{"formula": "AlB2N2P", "sg": "No. 156", "xc": "DFT (LDA)", "average volume per atom [A^3/atom]": 9.3}
{"formula": "Mo2SSe3", "sg": "Imm2", "case": "+1% biaxial strain in the (010) plane", "xc": "DFT (LDA)", "average volume per atom [A^3/atom]": 19.3}
{"formula": "BiPN2F2", "case": "sheet", "xc": "HSE06+D3(BJ)", "valence band maximum below the vacuum level [eV]": 6.04}
{"formula": "greenockite (CdS)", "xc": "PBE+D3", "theoretical lowest direct band-gap energy E_dir [eV]": 1.112, "experiment": "band gap 2.42 eV (hexagonal)"}
{"formula": "HfNb3N4", "sg": "Pmm2", "xc": "DFT-PBEsol", "ΔHf [eV per atom]": -1.50}
{"formula": "C3GeSi4", "sg": "No. 38", "case": "+2.4% [010] uniaxial strain", "xc": "SevenNet-0 (machine-learned potential)", "strain energy per atom [meV/atom]": 3.854, "σ_uniaxial (tensile > 0) [GPa]": 4.028}
{"formula": "CLi2Mg2O", "sg": "No. 160", "case": "external pressure of 6 GPa", "xc": "PBE+D3(BJ)", "average volume per atom [A^3/atom]": 10.3}
{"formula": "HfTi5N6", "sg": "C2/m", "case": "+1.6% biaxial strain in the (010) plane", "xc": "RPBE", "mean density of states in a window of roughly ±0.4 eV centred on EF [states/eV per atom]": 0.454, "strain energy per atom [meV/atom]": 8.245, "mean biaxial stress (tension positive) [GPa]": 7.815}
{"formula": "Li2MoO6Zr", "sg": "No. 146", "case": "external pressure of 7.5 GPa", "xc": "DFT-PBE", "remark": "doubtful", "directional harmonic mean hole mass ⟨1/mh*⟩⁻¹ [mₑ]": 2.050}
{"formula": "B3NP2", "sg": "No. 44", "case": "+2% isotropic strain within the (100) plane", "xc": "DFT-PBEsol", "directional harmonic mean hole mass ⟨1/mh*⟩⁻¹ [mₑ]": 0.287, "strain energy per atom [meV/atom]": 12.88, "mean biaxial stress (tension positive) [GPa]": 10.67}
{"formula": "YScInN3", "sg": "P3m1", "case": "+3% biaxial strain in the (0001) plane, other dimensions held", "xc": "DFT-PBE", "avg. NN distance rNN [Å]": 2.376, "smallest first-neighbour distance of indium [Å]": 2.397, "distance from indium to the furthest atom in its first coordination sphere [Å]": 2.446}
{"formula": "AsO8PSc2", "sg": "No. 119", "case": "+1.5% isotropic strain within the (001) plane", "xc": "DFT-r2SCAN", "directional harmonic mean hole mass ⟨1/mh*⟩⁻¹ [mₑ]": 3.113, "strain energy per atom [meV/atom]": 3.421, "mean biaxial stress (tension positive) [GPa]": 3.602}
{"formula": "KLaCr2O6", "sg": "P4/mmm", "case": "at 8 GPa", "xc": "DFT-PBE", "remark": "doubtful", "lowest zone-center optical phonon frequency (negative if imaginary) [1/cm]": 129.7}
{"formula": "Mo2NbReS8", "sg": "No. 44", "case": "-0.75% isotropic strain within the (010) plane", "xc": "PET-MAD-S 1.6+D3(BJ) (machine-learned potential)", "average volume per atom [A^3/atom]": 17.8}
{"formula": "ordered W0.75Mo0.25O3", "sg": "No. 75", "case": "(001) biaxial strain, ε∥ = -3%, ε⊥ = 0", "xc": "PET-OMAD-S (machine-learned potential)", "remark": "without LO-TO splitting", "highest optical phonon frequency at Γ [1/cm]": 1062}
{"formula": "MoReS4", "sg": "No. 8", "case": "+2.4% [010] uniaxial strain", "xc": "PBE+D3(BJ)", "average volume per atom [A^3/atom]": 17.2}